Computed values

At the HSE06 on r2SCAN geometries (VASP) level, Sn solute atom at an As lattice site, coherent TB on (111), in gallium arsenide (GaAs) [F-43m] (ortho-twin, in the -1 charge state) (remark: not checked against measurements; uncertain by about 0.005 eV from the potential step across the fault) shows a dopant segregation energy at the site closest to the fault plane, taken from the side of the polar fault with the lower dopant energy, negative values meaning segregation is favored of -0.012 eV. At the r2SCAN+rVV10 on rescaled rev-vdW-DF2 geometries level, atomic H on the Si-terminated tetragonal MoSi2(112) surface (1.2 H atoms per nm², energetically preferred site) (remark: the same calculation in rev-vdW-DF2 missed its lab check on pure metals) shows a dissociative adsorption energy of gaseous H2 per H atom (negative for exothermic adsorption) of -0.64 eV. According to DFT-r2SCAN, O-site C complexed with In-site Ga in bixbyite indium oxide (charge +2, on the In site with 6 O at 2.13 to 2.23 Å, atom: O with 1 C at 1.28 Å and 2 In at 2.26 to 2.40 Å, 1.3 Å from the defect) has a ground-state Bader charge of O of -1.30 e and a Δq_Bader(O) relative to the pristine bulk of -0.01 e. At the harmonic transition-state theory on RPBE//rev-vdW-DF2 level, the surface reaction SiCl3OC(CH3)(CHC(CH3)(O))(ads) → SiCl2OC(CH3)(CHC(CH3)(O))(ads) + Cl(ads) on PtSi(011) with Si termination (b < a < c setting) shows a common logarithm of the rate constant of the back reaction in s⁻¹ per site, at 300 °C and unit coverages of -7.7 and a log10 of the reactive uptake coefficient per gas-surface collision at T = 300 °C of -7.7. At the HSE06 ΔSCF on r2SCAN geometries level, an O atom (neighbours Ga at 1.95 Å (which has 5 O), Zn at 2.02 Å (5 O), Zn at 2.04 Å (4 O), In at 2.25 Å (5 O)) in a-InGaZnO4 cooled at a rate of 270 × 10¹² K/s (defect-free, melt-quenched sample 5) (remark: not checked against measurements; a learned potential made the glass) shows an O 1s core-level binding energy shift relative to the O average in the defect-free film of -0.20 eV. At the rev-vdW-DF2 level, Cr_Mo–V_Se complex in free-standing monolayer 2H-MoSe2 (remark: a lower bound, as the guest's own compounds aren't counted; not checked against measurements) shows a formation energy of the neutral defect under Mo-rich conditions, with μ_Cr referenced to bcc Cr of 2.67 eV and a formation energy of the neutral defect under Se-rich conditions, with μ_Cr referenced to bcc Cr of 1.74 eV. According to PBEsol on rescaled r2SCAN geometries, a freestanding 0.43-nm-thick (112)-oriented thin film of tantalum phosphide (TaP) [I41md] (4 atomic layers thick, inequivalent surfaces, Ta termination on top) has a Fermi-level DOS per atom of 0.0916 states/(eV atom). According to LAK + defect scattering theory, Ni-site Ti in nickel monosilicide (NiSi) [Pnma] (remark: not checked against measurements) has a direction-averaged residual resistivity per atomic percent in the dilute limit of 42.4 μΩ cm per at.%. According to transition-state theory on r2SCAN+rVV10, the reaction Si-O + HCl → Si-Cl + H-O of one molecule with one Si-O bond in phosphosilicate glass with one P to eight Si (modelled as Si32P4O74) (at one 1.63 Å bond picked for a low transition state, with the attacked Si bonded to 4 O, and the leaving O to 2 Si at an angle of 127° to the bond) (remark: not checked against measurements; the glass is a bond-switching model; may be several orders of magnitude too high; rough, as the saddle's unstable mode wasn't resolved; no tunnelling or back reaction) has an intrinsic rate constant at 25 °C with the molecule in place at the bond (log10 of the value in s⁻¹) of -4.2 and a reaction rate per bond at 25 °C in equilibrium with a gas reservoir at 1 bar (log10 of the value in s⁻¹) of -5.3. At the rev-vdW-DF2 level, an ordered monolayer of the phosphonic acid C6H7O3P (R-PO(OH)2 → RPO3H* + H*, R = phenyl, H* on a surface anion) on pristine (0001) face of the α polymorph of Al2O3 (5.11 molecules/nm², 2 per cell) (remark: this kind of calculation missed its lab check; such changes were mostly too negative; protons moved, so the layer isn't quite the equation's product; includes a rearrangement of the surface) shows a work function change upon coating (vacuum level shift, no band bending) of -0.60 eV. At the DFT-PBEsol level, the band of the bend of SiH bonded to Ge and two Si (2 modes per cell) at the reacting site after the step SiH2Cl2(g) → SiHCl2* + H* (at the two atoms of one dimer (bare Si and bare Ge)) on clean 2×1-reconstructed Si(001) surface (2.4 nm² surface cell) (remark: the product may have lower forms) shows an intensity-weighted mean harmonic frequency of 580 cm⁻¹. According to r2SCAN+rVV10, a single Ru adatom on Pd(1 ML, pseudomorphic)/Cu(111) (remark: a lower site may have been missed; the adatom is metastable, as it's lower once it enters or rearranges the surface; the adatom is partly embedded, or the surface buckles under it; the added element's arrangement is assumed) has a nearest-neighbour distance to Pd at the preferred adsorption site of 2.48 Å, an elevation above the unadsorbed surface's outermost atom at the energetically lowest site of 2.10 Å, a Bader charge in the most favourable adsorption site of 0.38 e and an adatom local spin magnetic moment, magnitude, by Hirshfeld analysis at the energetically most favorable site of 2.90 μB. At the r2SCAN+rVV10 level, the reaction Si-C + HF → Si-F + H-C of one molecule with one Si-C bond in Si40O40N18C10H14 model of amorphous SiOCN with 11 at.% hydrogen (for one representative 1.84 Å Si–C bond, attacked Si coordinated by 1 O and 3 C, leaving C by 2 H and 2 Si, at 105°, 109° and 114° to the breaking bond) (remark: this method missed its lab check on reaction energies; the glass is a bond-switching model) shows an overall reaction energy from the free gas molecule and guest-free glass to the product (negative if downhill) of -0.78 eV. According to DFT-PBEsol, CuInP2S6-structured CuInP2S6 in the monolayer limit (in a form with no polar shift, on the polar form's lattice) (remark: not checked against measurements) has an E − E_polar of 227.60 meV per 10-atom cell. According to PBEsol on r2SCAN geometries, the intrinsic SF on (111) in random-alloy ZB InP0.5As0.5 (segregation-free) (remark: the same calculation in r2SCAN missed its lab check) has a stacking fault energy of 23.6 mJ/m². According to HSE06 on r2SCAN+rVV10 geometries, Pca21-phase ZrO2 with V on 12.5% and vacancies on 3.12% of the cation sites, the vacancies compensating the dopant charge (stress-free, single Zr27V4O64 special quasirandom structure, lowest-barrier path found without constraints for polarization reversal in 32 formula units) has a computed E_g (at the transition state) of 3.17 eV.